Simulation summary

gaseous AlCl2(iPr-amd), name: dichloro(N,N'-diisopropylacetamidinato)aluminium by ωB97M-V//ωB97X-D3(BJ) (remark: the ion is at best metastable) => rms radius of the anion orbital holding the extra electron after geometry relaxation 1.9 Å